First-principles data

[MS-PBEl] LuSc3C2Cl4 (Pm) (remark: doubtful: it includes the strain energy of another functional's geometry): energy of formation = -1.57 eV per atom
[Stillinger-Weber (force field)] Hg₃Cd₃Se₅Te (P3m1, trigonal), biaxial ε∥ = -0.5%, (101̄0) plane: energy relative to the unstrained cell = 0.399 meV/atom, mean in-plane stress, positive in tension = -0.446 GPa
[r²SCAN] PbZnNa₂SeS₃ (Cm, monoclinic): mean electron mass = 0.23 electron masses
[PBEsol+D3(BJ)] hexagonal La₂O₃ (P3̄m1, trigonal), +3% axial strain in the [112̄0] direction: static permittivity = 24.7 [experiment: unstrained La2O3 (P-3m1): static permittivity 30 (approximate value)]